First-principles data

Q: What does r2SCAN+rVV10 give for a neutral O vacancy defect (v(O)) (4-fold site) in FeRbS2O8 (P-3) (36-atom simulation cell, with respect to the elemental phases) (remark: not the ground state)?
A: The energy of formation is 2.76 eV.

Task: estimate the rev-vdW-DF2 result for neutral Ag on the Sn site (Ag(Sn)) (site 1 of 3) in Sn4AgIr3Sr2 (P-4m2) (30-atom simulation cell, with respect to the elemental phases) (remark: doubtful: it includes the strain energy of another functional's geometry).
Answer: energy of formation 1.02 eV

Task: estimate the rev-vdW-DF2 result for a neutral Se vacancy defect (v(Se)) (6-fold site) in YCa6Se8 (Fm-3m) (30-atom simulation cell, with respect to the elemental phases) (remark: doubtful: it includes the strain energy of another functional's geometry).
Answer: energy of formation 2.22 eV

Task: estimate the GAM result for neutral Be on the Zn site (Be(Zn)) (site 3 of 6) in Zn6PbBeS8 (Cm) (32-atom simulation cell, with respect to the elemental phases) (remark: doubtful: it includes the strain energy of another functional's geometry).
Answer: energy of formation 0.41 eV

Q: What does GGA-PBEsol give for a neutral Pd-on-Au antisite in Pd5Au2Cu (I4/mmm) (32-atom cell, from the pure elements)?
A: The energy of formation is 0.27 eV.

Task: estimate the HSE result for a neutral Mg vacancy defect (v(Mg)) (next to 7 Mg and 7 Pd) in Pd3Mg4 (R-3) (28-site supercell, μ_Mg at the Mg-rich limit) (remark: doubtful: it includes the strain energy of another functional's geometry).
Answer: energy of formation 0.04 eV

Task: estimate the GGA-PBEsol result for a neutral Ba vacancy defect (v(Ba)) in SnAgBa (P4/nmm) (24-atom simulation cell, with respect to the elemental phases).
Answer: energy of formation 2.74 eV

Task: estimate the r²SCAN result for a neutral Ge vacancy in BaInAuGe2 (I4mm) (25-atom cell, from the pure elements).
Answer: energy of formation 0.59 eV

Task: estimate the HSE result for a neutral Se vacancy defect (v(Se)) (site 3 of 3) in Ag2SrSiSSe3 (P1) (32-atom simulation cell, with respect to the elemental phases).
Answer: energy of formation 2.09 eV

Q: What does r²SCAN give for a neutral Sn vacancy defect (v(Sn)) (site 3 of 3) in Sn3Ge4 (P-1) (28-site supercell, μ_Ge at the Ge-rich limit)?
A: The energy of formation is 2.37 eV.

Task: estimate the r2SCAN+D3(BJ)-ATM result for a neutral O vacancy defect (v(O)) (site 1 of 4) in Ti5Ba2O9 (P4/mmm) (32-atom simulation cell, with respect to the elemental phases).
Answer: energy of formation 7.15 eV

Q: What does r²SCAN give for a neutral Fr vacancy defect (v(Fr)) in BiAgFr2Cl6 (Fm-3m) (30-atom simulation cell, with respect to the elemental phases)?
A: The energy of formation is 4.82 eV.

Q: What does HSE give for a neutral O vacancy defect (v(O)) (site 1 of 3) in Al4SrBaO8 (Imm2) (28-atom simulation cell, with respect to the elemental phases) (remark: doubtful: it includes the strain energy of another functional's geometry)?
A: The energy of formation is 6.29 eV.

Task: estimate the GGA-PBEsol result for a neutral Au vacancy in ScAu4Zn3 (P4/mmm) (32-atom cell, from the pure elements).
Answer: energy of formation 0.89 eV

Task: estimate the GAM result for a neutral O vacancy defect (v(O)) (site 1 of 2) in AgSr5O6 (C2/m) (36-atom simulation cell, with respect to the elemental phases) (remark: doubtful: it includes the strain energy of another functional's geometry).
Answer: energy of formation 1.74 eV

Q: What does PET-OMat-S (machine-learned potential) give for neutral Zn on the Hf site (Zn(Hf)) in ZnVHf2 (P4/mmm) (32-atom simulation cell, with respect to the elemental phases)?
A: The energy of formation is 0.46 eV.

Task: estimate the PET-OMat-S+D3(BJ) (machine-learned potential) result for a neutral I vacancy defect (v(I)) (next to 1 K, 3 Rb and 2 Tl) in TlKRb2I4 (P2/m) (32-atom simulation cell, with respect to the elemental phases).
Answer: energy of formation 2.99 eV

Q: What does HSE06+D3(BJ) give for a neutral Bi vacancy defect (v(Bi)) in InBiTe3 (P-1) (30-atom simulation cell, with respect to the elemental phases) (remark: doubtful: it includes the strain energy of another functional's geometry)?
A: The energy of formation is 1.71 eV.

Q: What does OFR2 give for a neutral Se vacancy (site 2 of 3) in TaWSSe3 (P-6m2) (36-atom cell, from the pure elements) (remark: doubtful: it includes the strain energy of another functional's geometry)?
A: The energy of formation is 2.37 eV.

Task: estimate the r²SCAN result for neutral Y on the Zn site (Y(Zn)) in ZnAgY4 (P4/mmm) (24-atom simulation cell, with respect to the elemental phases).
Answer: energy of formation 1.92 eV

Task: estimate the OFR2 result for a neutral Pd vacancy defect (v(Pd)) (next to 6 Pd and 8 Sc) in Pd3Sc2Mg (P4/mmm) (24-atom simulation cell, with respect to the elemental phases).
Answer: energy of formation 2.12 eV

Task: estimate the PET-OMAD-S (machine-learned potential) result for a neutral Zn vacancy defect (v(Zn)) in Zn3Rh2Y (P6/mmm) (36-atom simulation cell, with respect to the elemental phases).
Answer: energy of formation 1.89 eV

Q: What does MACE-MPA-0 (machine-learned potential) give for a neutral Al vacancy defect (v(Al)) (next to 12 Al) in Al7Ta (Fm-3m) (64-site supercell, μ_Al at the Al-rich limit)?
A: The energy of formation is -0.34 eV.

Task: estimate the r2SCAN+rVV10 result for a neutral vanadium vacancy defect (Va(V)) in CuPdV2 (P4/mmm) (32-atom simulation cell, with respect to the elemental phases).
Answer: energy of formation 1.79 eV

Q: What does optPBE-vdW give for neutral H at an interstitial site (H(i)) in Sn3CuSr3 (P-1) (28-atom simulation cell, with respect to the elemental phases) (remark: doubtful: it includes the strain energy of another functional's geometry)?
A: The energy of formation is -0.06 eV.

Q: What does GGA-PBEsol give for a neutral Zr vacancy defect (v(Zr)) (site 2 of 2) in SnAuZr4C2 (P-6m2) (32-atom simulation cell, with respect to the elemental phases)?
A: The energy of formation is 4.57 eV.

Task: estimate the DFT-LDA result for neutral Mg on the Ca site (Mg(Ca)) (site 2 of 2) in Mg3Ca4H14 (P31m) (63-atom simulation cell, with respect to the elemental phases) (remark: doubtful: it includes the strain energy of another functional's geometry).
Answer: energy of formation 2.86 eV

Task: estimate the MACE-MPA-0+D3(BJ) (machine-learned potential) result for a neutral O vacancy defect (v(O)) (site 2 of 7) in Zn6MgO7 (Cm) (28-atom simulation cell, with respect to the elemental phases).
Answer: energy of formation 4.84 eV

Task: estimate the AM05 result for a neutral S vacancy defect (v(S)) (next to 2 Mg and 2 Zn) in Zn2MgS3 (P31m) (36-atom simulation cell, with respect to the elemental phases) (remark: doubtful: it includes the strain energy of another functional's geometry).
Answer: energy of formation 3.60 eV

Task: estimate the GGA-PBEsol result for neutral Cu at an interstitial site (Cu(i)) in ordered CdS0.5Te0.5 (Pmn21) (32-atom simulation cell, with respect to the elemental phases).
Answer: energy of formation 1.75 eV

Q: What does MACE-MPA-0 (machine-learned potential) give for a neutral Al vacancy in CuCdAlS3 (Cm) (36-atom cell, from the pure elements)?
A: The energy of formation is 3.52 eV.

Q: What does r²SCAN give for neutral P on the Al site (P(Al)) (site 2 of 4) in ordered AlP0.25As0.75 (Pmn21) (32-atom simulation cell, with respect to the elemental phases)?
A: The energy of formation is 3.18 eV.